Relaxed structures from a DFT study of Si on Hf's site near the interface of orthorhombic Hf0.5Zr0.5O2(100) on amorphous SiO2

They can include metastable forms and reference structures, such as a clean host or a free molecule. Learned potentials proposed many of the starting structures, and made any amorphous part.

A periodic cell (Hf24O174Si38Zr25), relaxed in r2SCAN:
261
Lattice="11.3069 0 0 0.0483 11.343 0 0 0 25.8547" pbc="T T T"
O 11.198 10.224 0.024
O 6.755 1.024 0.116
O 2.889 5.973 0.083
O 9.334 1.829 0.245
O 4.954 7.628 0.195
O 7.284 8.803 0.23
O 4.904 4.082 0.349
O 0.378 6.75 0.268
O 2.46 10.885 0.341
Zr 9.152 4.073 0.907
Zr 2.436 1.787 0.954
Hf 1.13 4.966 0.968
Hf 3.575 9.272 1.047
Zr 4.657 5.805 1.239
Zr 11.317 8.556 1.17
Hf 5.931 2.74 1.306
Zr 6.861 10.659 1.251
Hf 10.486 0.559 1.412
Hf 8.248 7.349 1.366
O 8.824 10.689 1.715
O 4.28 1.557 1.76
O 10.955 3.649 1.804
O 6.615 6.142 1.801
O 1.889 8.404 1.854
O 0.963 1.023 2.437
O 7.709 3.274 2.371
O 5.357 10.038 2.4
O 2.051 3.337 2.455
O 8.927 5.559 2.541
O 9.934 7.875 2.53
O 3.187 5.521 2.573
O 4.191 7.861 2.628
O 6.52 0.973 2.687
O 11.062 10.183 2.671
O 0.722 6.094 2.888
O 7.514 8.617 2.935
O 5.306 3.988 2.956
O 3.05 10.674 2.996
O 9.817 1.583 3.063
Zr 4.652 0.466 3.601
Zr 0.291 2.791 3.598
Zr 7.092 5.066 3.601
Zr 2.459 7.289 3.593
Zr 9.295 9.641 3.699
Hf 5.682 8.547 3.945
Hf 7.979 1.775 3.963
Hf 3.458 4.025 3.97
Hf 10.334 6.255 3.983
Hf 1.298 10.824 3.959
O 3.531 1.928 4.44
O 5.852 6.484 4.411
O 10.389 4.196 4.479
O 1.287 8.748 4.472
O 8.118 11.06 4.489
O 0.549 1.22 5.009
O 7.331 3.501 4.988
O 9.62 8.037 5.02
O 2.802 5.76 5.052
O 5.096 10.297 5.052
O 6.179 1.26 5.24
O 1.726 3.495 5.22
O 8.515 5.757 5.163
O 3.976 8.039 5.237
O 10.748 10.327 5.249
O 7.009 8.766 5.617
O 9.209 1.946 5.681
O 4.708 4.198 5.678
O 0.248 6.49 5.67
O 2.516 11.013 5.705
Zr 4.628 6.295 6.24
Zr 6.904 10.865 6.244
Zr 2.351 1.73 6.26
Zr 9.166 4.009 6.261
Zr 0.121 8.6 6.264
Hf 8.179 7.365 6.522
Hf 10.399 0.569 6.596
Hf 5.894 2.825 6.597
Hf 1.418 5.103 6.593
Hf 3.708 9.624 6.633
O 6.479 6.151 7.023
O 11.027 3.984 7.117
O 1.988 8.504 7.122
O 8.717 10.748 7.148
O 4.173 1.699 7.218
O 0.872 1.079 7.572
O 7.623 3.415 7.596
O 3.198 5.598 7.633
O 9.949 7.897 7.593
O 5.508 10.171 7.746
O 6.601 1.117 7.799
O 8.867 5.629 7.786
O 4.356 7.918 7.839
O 11.073 10.169 7.833
O 2.034 3.348 7.933
O 9.812 1.883 8.24
O 7.543 8.414 8.206
O 0.852 6.237 8.303
O 3.134 10.751 8.37
O 5.275 3.914 8.457
Zr 7.022 5.193 8.846
Zr 4.849 0.574 8.945
Zr 0.17 2.873 8.919
Zr 2.588 7.345 8.852
Zr 9.153 9.664 8.939
Hf 10.306 6.416 9.109
Hf 1.249 10.793 9.117
Hf 7.98 1.928 9.248
Hf 3.446 3.9 9.264
Hf 5.81 8.646 9.296
O 5.767 6.549 9.686
O 1.396 8.752 9.689
O 8.71 0.07 9.83
O 10.424 4.429 9.798
O 3.629 1.949 9.998
O 0.626 1.2 10.065
O 7.479 3.701 10.193
O 9.795 8.106 10.197
O 6.345 1.145 10.268
O 2.952 5.668 10.27
O 8.473 6.045 10.332
O 10.884 10.304 10.425
O 3.953 8.077 10.481
O 5.089 10.321 10.509
O 7.421 9.113 10.558
O 1.663 3.518 10.656
O 0.25 6.59 10.933
O 9.33 2.308 10.996
O 2.395 10.941 11.059
Zr 9.06 4.308 11.365
Zr 2.173 1.576 11.486
Zr 4.588 6.306 11.511
Zr 0.252 8.664 11.475
Hf 9.984 0.458 11.551
O 4.993 4.259 11.619
Hf 8.33 7.692 11.693
Hf 1.316 5.266 11.867
Hf 3.6 9.509 11.921
Zr 6.452 0.07 11.979
O 6.483 6.74 12.106
O 1.963 8.534 12.393
O 8.298 0.149 12.522
O 0.269 1.583 12.541
O 10.863 4.115 12.492
O 5.886 1.857 12.732
Si 5.551 3.407 12.918
O 8.674 5.781 12.934
O 3.055 5.954 12.896
O 9.93 8.194 12.889
O 10.817 10.459 12.973
O 4.641 7.986 13.1
O 7.251 8.841 13.194
O 4.86 10.701 13.223
O 3.033 1.192 13.274
Si 0.214 2.944 13.374
O 1.785 3.501 13.412
Si 6.188 7.699 13.453
O 6.901 4.106 13.567
O 0.782 6.153 13.669
O 4.378 3.587 14.028
Si 10.28 9.354 14.011
Si 3.732 0.105 14.22
Si 7.675 5.415 14.171
Si 2.226 6.365 14.312
O 2.723 10.22 14.463
Si 2.915 3.698 14.636
O 6.611 6.614 14.604
O 10.898 2.71 14.8
O 0.307 8.911 14.814
O 9.12 9.577 15.12
O 2.562 7.698 15.155
O 2.655 5.139 15.3
Si 1.83 9.13 15.287
O 8.534 5.12 15.507
O 4.316 0.663 15.635
O 2.615 2.567 15.741
O 0.251 0.339 15.969
Si 10.945 1.822 16.143
O 9.485 7.398 16.52
O 9.396 1.653 16.553
Si 3.844 1.92 16.572
Si 9.117 8.975 16.637
O 4.935 3.121 16.698
Si 9.315 5.811 16.753
O 1.661 9.653 16.825
O 10.707 5.033 17.032
Si 0.389 10.598 17.199
O 0.441 2.674 17.253
O 7.678 9.156 17.406
O 10.309 9.766 17.414
O 7.395 3.022 17.45
Si 8.662 2.157 17.895
Si 5.947 3.539 17.887
O 3.438 1.496 18.082
Si 11.019 3.838 18.1
O 8.555 5.556 18.137
O 6.009 5.125 18.237
O 0.549 0.157 18.527
O 8.201 0.838 18.682
O 9.695 3.104 18.724
Si 7.016 8.904 18.894
Si 7.271 5.794 19.05
O 5.477 2.712 19.191
O 5.411 9.068 19.188
O 0.655 4.351 19.282
O 7.251 7.371 19.292
Si 4.146 1.852 19.508
O 1.274 6.915 19.649
O 0.656 9.432 19.934
O 7.765 9.907 19.912
Si 8.433 -0.001 20.035
Si 0.266 10.98 20.024
O 4.619 0.497 20.215
Si 1.145 5.449 20.333
O 10.024 11.125 20.366
O 7.443 5.049 20.466
Si 1.536 8.249 20.537
O 3.091 8.685 20.481
O 3.24 2.65 20.592
Si 4.694 8.772 20.637
O 2.603 5.12 20.919
O 1.022 0.464 21.132
O 7.837 0.886 21.214
O 5.041 4.411 21.271
O 5.249 7.417 21.334
Si 3.531 3.966 21.524
O 0.148 5.54 21.609
Si 6.559 4.609 21.744
O 5.095 9.898 21.736
Si 4.666 0.112 21.793
O 0.943 7.993 22.028
O 7.165 3.232 22.3
Si 7.187 1.636 22.448
O 3.243 0.316 22.461
Si 1.684 0.64 22.582
O 5.702 1.03 22.627
Si 0.414 6.643 22.778
O 6.524 5.761 22.881
Si 5.493 7.015 22.889
O 3.337 3.768 23.12
O 1.424 2.128 23.163
O 4.096 6.693 23.61
O 8.115 1.35 23.747
O 10.378 6.74 23.655
O 6.198 8.219 23.73
O 1.163 10.903 23.655
O 1.617 6.259 23.767
Si 2.515 2.844 24.17
Si 2.825 6.944 24.617
O 3.338 1.716 24.962
O 2.669 8.466 25.137
Si 10.212 6.402 25.247
Si 5.899 8.658 25.237
Si 1.14 11.06 25.247
Si 7.957 1.857 25.251
O 1.877 3.539 25.535
O 10.723 4.766 25.503
O 7.47 3.362 25.593
O 5.228 10.082 25.625
O 0.605 1.187 25.77
O 8.664 5.852 25.782
O 9.705 7.945 25.84

A periodic cell (Hf24O174Si38Zr25, charge -2), relaxed in r2SCAN:
261
Lattice="11.3069 0 0 0.0483 11.343 0 0 0 25.8547" pbc="T T T"
O 6.731 1.011 0.115
O 2.86 5.978 0.089
O 4.918 7.62 0.196
O 7.247 8.805 0.225
O 9.311 1.83 0.253
O 4.877 4.086 0.319
O 0.344 6.75 0.265
O 2.439 10.897 0.367
Zr 9.111 4.075 0.908
Zr 2.395 1.788 0.96
Hf 1.092 4.961 0.974
Hf 3.543 9.291 1.107
Zr 11.285 8.554 1.175
Hf 5.884 2.738 1.297
Zr 4.62 5.792 1.255
Zr 6.83 10.653 1.274
Hf 10.46 0.549 1.41
Hf 8.209 7.348 1.366
O 8.796 10.688 1.696
O 4.238 1.552 1.752
O 10.915 3.642 1.784
O 6.577 6.146 1.786
O 1.851 8.393 1.855
O 7.665 3.26 2.342
O 0.931 1.017 2.431
O 2.002 3.335 2.429
O 5.311 10.024 2.401
O 8.875 5.555 2.528
O 9.894 7.867 2.527
O 3.129 5.517 2.572
O 4.145 7.846 2.633
O 6.467 0.965 2.686
O 11.024 10.178 2.659
O 5.249 4.006 2.91
O 0.667 6.077 2.875
O 7.47 8.623 2.919
O 9.78 1.571 3.047
O 3.007 10.65 2.985
Zr 4.606 0.457 3.622
Zr 0.241 2.788 3.605
Zr 7.04 5.058 3.601
Zr 2.412 7.274 3.614
Zr 9.265 9.625 3.714
Hf 7.942 1.749 3.963
Hf 3.398 4.024 3.976
Hf 10.281 6.239 3.99
Hf 5.64 8.528 3.953
Hf 1.254 10.815 3.975
O 3.491 1.933 4.421
O 10.317 4.18 4.442
O 5.802 6.471 4.394
O 1.229 8.732 4.455
O 8.078 11.034 4.476
O 7.267 3.474 4.93
O 0.498 1.214 5.004
O 9.553 8.021 5.023
O 5.045 10.274 5.03
O 2.735 5.748 5.065
O 6.151 1.21 5.241
O 1.664 3.494 5.194
O 8.455 5.751 5.168
O 3.924 8.021 5.227
O 10.711 10.303 5.246
O 4.668 4.194 5.626
O 0.187 6.459 5.649
O 6.959 8.748 5.614
O 9.173 1.932 5.663
O 2.474 11.015 5.679
Zr 2.299 1.749 6.296
Zr 9.081 3.996 6.255
Zr 4.549 6.279 6.257
Zr 0.069 8.552 6.272
Zr 6.845 10.829 6.272
Hf 10.363 0.563 6.596
Hf 5.807 2.791 6.583
Hf 1.342 5.069 6.648
Hf 8.106 7.354 6.567
Hf 3.642 9.627 6.626
O 6.408 6.175 7.015
O 10.919 3.937 7.102
O 1.922 8.493 7.083
O 8.678 10.764 7.144
O 4.119 1.635 7.166
O 7.571 3.339 7.497
O 0.845 1.024 7.579
O 9.89 7.86 7.602
O 3.127 5.598 7.652
O 5.421 10.154 7.69
O 8.741 5.614 7.827
O 4.277 7.9 7.818
O 11.032 10.143 7.82
O 6.519 1.068 7.851
O 1.935 3.34 7.904
O 7.507 8.492 8.225
O 9.769 1.717 8.289
O 5.207 3.908 8.29
O 0.719 6.243 8.279
O 3.066 10.7 8.37
Zr 6.904 5.11 8.835
Zr 2.497 7.38 8.879
Zr 9.221 9.609 8.87
Zr 4.8 0.533 9.03
Zr 0.12 2.852 8.961
Hf 10.201 6.29 9.186
Hf 1.219 10.808 9.151
Hf 7.926 1.782 9.255
Hf 3.443 3.98 9.344
Hf 5.676 8.607 9.27
O 5.769 6.573 9.659
O 1.252 8.75 9.653
O 10.375 4.346 9.78
O 3.537 1.917 9.904
O 7.479 3.58 9.983
O 8.494 11.181 9.971
O 0.58 1.185 10.117
O 2.625 5.783 10.221
O 9.601 8.052 10.227
O 6.287 1.081 10.423
O 5.036 10.261 10.389
O 10.786 10.29 10.377
O 8.374 5.862 10.49
O 3.872 8.069 10.485
O 1.627 3.491 10.645
O 7.195 8.904 10.724
O 4.628 4.391 10.889
O 9.299 2.173 10.955
O 0.06 6.566 10.965
O 2.354 10.95 11.097
Zr 4.484 6.265 11.399
Zr 0.145 8.62 11.444
Zr 2.242 1.605 11.507
Hf 10.04 0.425 11.604
Zr 8.71 4.063 11.568
Zr 6.877 10.781 11.609
Hf 1.218 5.257 11.811
Hf 8.257 7.461 11.805
O 6.31 6.633 12.252
O 1.876 8.425 12.288
Hf 3.455 9.6 12.257
O 7.087 3.269 12.467
O 10.778 4.042 12.453
O 8.381 0.096 12.6
O 0.302 1.516 12.644
O 2.992 5.973 12.828
O 9.895 8.028 12.938
O 10.807 10.279 12.93
O 3.547 1.373 13.024
O 5.419 10.983 13.099
O 8.432 5.614 13.161
O 4.629 8.182 13.232
O 7.285 8.726 13.229
O 1.84 3.461 13.302
Si 0.233 2.958 13.35
Si 6.114 7.68 13.541
Si 6.048 3.137 13.682
O 4.517 3.847 13.747
O 0.735 6.067 13.67
Si 4.926 1.022 13.849
Si 10.281 9.203 14.023
O 2.71 10.095 14.091
Si 2.195 6.339 14.26
Si 3.061 3.743 14.444
Si 7.631 5.479 14.583
O 10.995 2.86 14.83
O 6.847 4.074 14.793
O 6.54 6.714 14.792
O 0.313 8.851 14.837
O 2.541 7.652 15.114
Si 1.898 9.145 15.096
O 2.7 5.11 15.206
O 9.149 9.438 15.169
O 4.716 0.875 15.51
O 2.838 2.585 15.553
O 8.713 5.557 15.773
O 0.424 0.482 15.904
Si 11.072 1.927 16.129
Si 4.049 2.017 16.459
O 9.527 1.711 16.557
O 1.815 9.748 16.635
O 5.014 3.321 16.705
Si 9.28 9.09 16.753
Si 9.553 6.004 17.047
O 9.819 7.585 16.985
Si 0.603 10.713 17.092
O 10.898 5.122 17.207
O 0.582 2.733 17.265
O 7.528 3.146 17.439
O 10.442 10.045 17.359
O 7.827 9.258 17.514
Si 8.754 2.222 17.872
Si 6.076 3.669 17.87
O 3.606 1.551 17.956
Si 11.156 3.842 18.174
O 6.205 5.236 18.3
O 8.797 5.632 18.417
O 0.855 0.158 18.486
O 8.185 0.927 18.638
O 9.815 3.096 18.745
Si 7.107 8.985 18.964
O 5.59 2.793 19.149
Si 7.425 5.884 19.188
O 5.48 9.069 19.193
Si 4.252 1.918 19.409
O 0.782 4.257 19.402
O 7.392 7.47 19.408
O 1.299 6.878 19.657
O 0.659 9.406 19.888
Si 0.378 10.985 19.926
Si 8.51 0.115 19.989
O 7.766 10.052 19.991
O 4.684 0.551 20.131
O 10.121 11.21 20.14
Si 1.208 5.433 20.391
O 3.105 8.675 20.437
O 3.317 2.707 20.487
Si 1.545 8.238 20.512
O 7.511 5.143 20.61
Si 4.709 8.774 20.613
O 2.673 5.16 20.989
O 1.067 0.407 21.125
O 8.063 1.048 21.205
O 5.108 4.397 21.299
O 5.251 7.431 21.345
Si 3.59 3.957 21.515
O 0.178 5.536 21.636
Si 4.71 0.159 21.707
O 5.074 9.932 21.687
Si 6.595 4.647 21.837
O 0.946 8 22.006
O 3.308 0.421 22.402
Si 7.282 1.677 22.436
O 7.223 3.28 22.391
O 5.806 1.034 22.505
Si 1.73 0.643 22.566
Si 0.409 6.665 22.788
Si 5.455 7.05 22.914
O 6.485 5.796 22.969
O 1.42 2.127 23.134
O 3.372 3.711 23.1
O 4.05 6.724 23.606
O 10.361 6.761 23.647
O 6.138 8.276 23.733
O 1.25 10.898 23.651
O 8.131 1.321 23.765
O 1.597 6.287 23.786
Si 2.506 2.834 24.162
Si 2.8 6.972 24.646
O 3.308 1.698 24.957
Si 10.182 6.406 25.244
O 2.636 8.491 25.154
Si 1.143 11.052 25.245
Si 7.936 1.845 25.263
Si 5.849 8.671 25.258
O 1.857 3.545 25.508
O 10.689 4.769 25.488
O 7.442 3.353 25.569
O 0.579 1.177 25.749
O 5.183 10.092 25.652
O 8.631 5.854 25.768
O 9.671 7.946 25.836
O 11.193 10.207 25.848

A periodic cell (Hf24O174Si38Zr25, charge -2), relaxed in r2SCAN:
261
Lattice="11.3069 0 0 0.0483 11.343 0 0 0 25.8547" pbc="T T T"
O 11.19 10.22 0.001
O 6.734 1.026 0.115
O 2.87 5.982 0.091
O 9.316 1.838 0.244
O 4.925 7.63 0.199
O 7.256 8.816 0.228
O 4.89 4.102 0.318
O 0.355 6.761 0.265
O 2.44 10.9 0.353
Zr 9.117 4.086 0.909
Zr 2.4 1.798 0.964
Hf 1.1 4.974 0.98
Hf 3.55 9.297 1.093
Zr 11.293 8.566 1.178
Hf 5.893 2.753 1.298
Zr 4.629 5.803 1.26
Zr 6.836 10.667 1.271
Hf 10.463 0.564 1.413
Hf 8.219 7.361 1.37
O 4.246 1.568 1.749
O 8.8 10.703 1.7
O 10.921 3.655 1.788
O 6.585 6.162 1.789
O 1.861 8.405 1.851
O 7.672 3.276 2.342
O 0.936 1.034 2.431
O 2.01 3.35 2.433
O 5.317 10.039 2.394
O 8.883 5.57 2.533
O 9.903 7.883 2.531
O 3.135 5.534 2.574
O 4.154 7.863 2.635
O 6.474 0.98 2.688
O 11.032 10.194 2.661
O 5.257 4.027 2.909
O 0.674 6.095 2.877
O 7.48 8.637 2.923
O 9.786 1.589 3.048
O 3.014 10.673 2.979
Zr 4.612 0.473 3.619
Zr 0.249 2.807 3.609
Zr 7.049 5.078 3.606
Zr 2.422 7.291 3.616
Zr 9.274 9.643 3.718
Hf 7.949 1.768 3.966
Hf 3.408 4.044 3.981
Hf 10.29 6.258 3.996
Hf 5.651 8.546 3.953
Hf 1.263 10.835 3.974
O 3.505 1.956 4.421
O 10.328 4.201 4.447
O 5.813 6.49 4.398
O 1.242 8.752 4.454
O 8.089 11.054 4.477
O 7.279 3.496 4.932
O 0.51 1.234 5.003
O 9.565 8.042 5.029
O 5.061 10.294 5.024
O 2.746 5.769 5.069
O 6.166 1.233 5.247
O 1.675 3.514 5.199
O 8.465 5.775 5.177
O 3.937 8.041 5.23
O 10.725 10.324 5.247
O 4.682 4.218 5.63
O 6.971 8.768 5.622
O 9.185 1.956 5.666
O 0.198 6.48 5.653
O 2.491 11.038 5.674
Zr 2.312 1.771 6.298
Zr 9.094 4.021 6.262
Zr 4.561 6.302 6.263
Zr 0.083 8.574 6.274
Zr 6.861 10.851 6.275
Hf 10.377 0.589 6.596
Hf 5.822 2.816 6.587
Hf 8.118 7.378 6.579
Hf 3.657 9.649 6.624
Hf 1.353 5.091 6.657
O 6.421 6.204 7.026
O 10.931 3.957 7.111
O 1.936 8.518 7.083
O 8.695 10.786 7.141
O 4.134 1.662 7.164
O 7.585 3.364 7.5
O 0.858 1.051 7.577
O 9.904 7.889 7.61
O 3.138 5.624 7.656
O 5.435 10.178 7.679
O 8.755 5.64 7.836
O 4.289 7.927 7.825
O 11.056 10.169 7.818
O 6.537 1.093 7.861
O 1.949 3.364 7.911
O 9.786 1.733 8.301
O 5.224 3.93 8.299
O 0.728 6.272 8.282
O 7.525 8.522 8.252
O 3.082 10.734 8.362
Zr 6.917 5.133 8.85
Zr 2.506 7.405 8.879
Zr 9.253 9.646 8.872
Zr 4.814 0.562 9.021
Zr 0.141 2.873 8.971
Hf 10.207 6.333 9.199
Hf 1.242 10.835 9.151
Hf 7.944 1.808 9.267
Hf 5.698 8.63 9.272
Hf 3.458 4.006 9.358
O 5.773 6.598 9.667
O 1.262 8.777 9.654
O 10.402 4.378 9.794
O 3.559 1.939 9.911
O 7.523 3.612 9.985
O 8.482 11.193 9.972
O 0.628 1.211 10.116
O 2.633 5.813 10.223
O 9.601 8.097 10.242
O 6.294 1.12 10.444
O 5.051 10.295 10.356
O 10.8 10.331 10.372
O 8.396 5.907 10.491
O 3.879 8.104 10.492
O 1.652 3.511 10.656
O 7.154 8.921 10.8
O 4.633 4.414 10.903
O 9.324 2.19 10.965
O 0.057 6.59 10.981
O 2.387 10.962 11.11
Zr 4.489 6.298 11.409
Zr 0.154 8.65 11.447
Zr 2.28 1.618 11.519
Hf 10.047 0.44 11.614
Zr 8.791 4.124 11.555
Zr 6.85 10.827 11.614
Hf 1.228 5.276 11.817
Hf 8.262 7.482 11.854
Hf 3.476 9.575 12.238
O 6.331 6.581 12.258
O 1.874 8.412 12.293
O 7.172 3.414 12.475
O 10.821 4.044 12.475
O 8.392 0.049 12.596
O 0.343 1.525 12.632
O 2.995 5.956 12.831
O 9.913 8.079 12.943
O 10.861 10.316 12.932
O 3.575 1.391 13.072
O 5.294 10.833 13.092
O 8.48 5.656 13.189
O 4.612 8.089 13.193
O 1.892 3.464 13.306
O 7.285 8.637 13.331
Si 0.286 2.955 13.361
Si 6.093 7.602 13.564
O 0.748 6.056 13.693
Si 6.22 3.433 13.768
O 4.602 3.883 13.793
Si 4.802 0.799 13.963
Si 10.31 9.252 14.023
O 6.068 1.83 14.075
O 2.734 10.075 14.089
Si 2.212 6.329 14.27
Si 3.124 3.749 14.446
Si 7.505 5.338 14.498
O 11.032 2.81 14.83
O 6.446 6.6 14.81
O 0.328 8.866 14.847
O 2.553 7.644 15.123
Si 1.918 9.139 15.103
O 2.743 5.11 15.214
O 9.172 9.529 15.151
O 2.861 2.595 15.548
O 4.475 0.643 15.592
O 8.504 5.251 15.783
O 0.379 0.404 15.915
Si 11.076 1.873 16.128
O 9.525 1.68 16.545
Si 4 1.924 16.472
O 5.083 3.161 16.655
O 9.646 7.451 16.726
Si 9.25 9.02 16.692
O 1.835 9.726 16.65
Si 9.43 5.871 16.935
O 10.808 5.035 17.102
Si 0.575 10.631 17.103
O 0.581 2.686 17.265
O 10.463 9.859 17.382
O 7.524 3.066 17.455
O 7.816 9.218 17.485
Si 8.766 2.16 17.876
Si 6.067 3.575 17.87
O 3.53 1.563 17.988
Si 11.13 3.817 18.131
O 6.178 5.153 18.261
O 8.769 5.599 18.378
O 0.778 0.126 18.479
O 8.222 0.854 18.638
O 9.815 3.052 18.744
Si 7.096 8.945 18.934
Si 7.39 5.83 19.143
O 5.553 2.745 19.16
O 5.476 9.075 19.19
O 0.747 4.304 19.339
O 7.33 7.415 19.347
Si 4.2 1.895 19.433
O 1.3 6.894 19.654
O 0.677 9.41 19.925
Si 0.364 10.979 19.948
Si 8.504 0.054 20.005
O 7.789 9.977 19.976
O 4.629 0.524 20.148
O 10.112 11.174 20.217
Si 1.188 5.441 20.366
O 3.287 2.692 20.52
Si 1.563 8.236 20.529
O 3.121 8.67 20.451
O 7.486 5.111 20.574
Si 4.725 8.773 20.618
O 2.649 5.148 20.965
O 1.072 0.438 21.111
O 7.997 0.987 21.197
O 5.085 4.397 21.289
O 5.27 7.428 21.344
Si 3.568 3.961 21.52
O 0.17 5.537 21.622
Si 4.689 0.143 21.726
O 5.093 9.924 21.698
Si 6.58 4.631 21.814
O 0.97 7.987 22.022
O 3.288 0.381 22.431
Si 7.255 1.658 22.431
O 7.208 3.26 22.359
O 5.77 1.039 22.521
Si 1.716 0.648 22.568
Si 0.418 6.65 22.788
Si 5.469 7.039 22.912
O 6.491 5.777 22.951
O 1.423 2.135 23.135
O 3.36 3.734 23.108
O 4.06 6.72 23.602
O 10.372 6.76 23.649
O 1.209 10.911 23.647
O 6.159 8.257 23.738
O 8.119 1.324 23.757
O 1.606 6.263 23.785
Si 2.504 2.845 24.168
Si 2.806 6.965 24.64
O 3.312 1.711 24.959
O 2.643 8.487 25.142
Si 10.191 6.415 25.247
Si 1.135 11.063 25.244
Si 7.94 1.857 25.256
Si 5.861 8.674 25.256
O 1.858 3.552 25.516
O 10.697 4.78 25.493
O 7.451 3.366 25.564
O 5.194 10.097 25.638
O 0.582 1.189 25.753
O 8.639 5.865 25.772
O 9.681 7.956 25.837
